Calculated properties

D022 HfGa3 (I4/mmm) / r2SCAN meta-GGA / high-energy cut-off of the phonon spectrum 29 meV
2H-MoSe2 (#194), n-type carriers / PBEsol on HSE06 bands with spin–orbit coupling / high-energy cut-off of the phonon spectrum 43 meV
CuAl2-type Ta2Ni (I4/mcm) / r2SCAN meta-GGA / high-energy cut-off of the phonon spectrum 43 meV
TiTaN (#156) / PBEsol with spin–orbit coupling / high-energy cut-off of the phonon spectrum 74 meV
ordered NiGe0.5Si0.5 (#26) / r2SCAN meta-GGA / high-energy cut-off of the phonon spectrum 47 meV
LaIn2Ge (P4mm) / r2SCAN meta-GGA / high-energy cut-off of the phonon spectrum 19 meV
LaAu2Si2 (#139) / r2SCAN meta-GGA / high-energy cut-off of the phonon spectrum 51 meV
Au2Bi (#227) / r2SCAN meta-GGA / high-energy cut-off of the phonon spectrum 22 meV
LaPtAgAl2 (#129) / r2SCAN meta-GGA / high-energy cut-off of the phonon spectrum 38 meV
Pr2InGe2 (P4/mbm) / r2SCAN meta-GGA / high-energy cut-off of the phonon spectrum 28 meV
SrGa2 (P6/mmm) / r2SCAN meta-GGA / high-energy cut-off of the phonon spectrum 28 meV
Ni2AlSi (#194) / r2SCAN meta-GGA / high-energy cut-off of the phonon spectrum 52 meV
Ir2GaAl (P4/mmm) / PBEsol with spin–orbit coupling / high-energy cut-off of the phonon spectrum 47 meV
cinnabar (HgS), n-type carriers / PBEsol on HSE06 bands with spin–orbit coupling / high-energy cut-off of the phonon spectrum 43 meV
CaRu2As2 (#139) / r2SCAN meta-GGA / high-energy cut-off of the phonon spectrum 36 meV
V3CP (Cmcm) / r2SCAN meta-GGA / high-energy cut-off of the phonon spectrum 93 meV
Zr3CN2 (P-3m1) / r2SCAN meta-GGA / high-energy cut-off of the phonon spectrum 77 meV
CaC2-type LuC2 / r2SCAN meta-GGA / high-energy cut-off of the phonon spectrum 210 meV
YPtAs (P63/mmc) / PBEsol with spin–orbit coupling / high-energy cut-off of the phonon spectrum 31 meV
Ti3GeN (#63) / r2SCAN meta-GGA / high-energy cut-off of the phonon spectrum 74 meV
CuTe2 (Pa-3) / r2SCAN meta-GGA / high-energy cut-off of the phonon spectrum 20 meV
Mg3Pt2Au (#123) / PBEsol with spin–orbit coupling / high-energy cut-off of the phonon spectrum 43 meV
chalcopyrite MgSiAs2, hole transport / PBEsol on HSE06 bands with spin–orbit coupling / high-energy cut-off of the phonon spectrum 51 meV
DyCuCd (P-62m) / r2SCAN meta-GGA / high-energy cut-off of the phonon spectrum 24 meV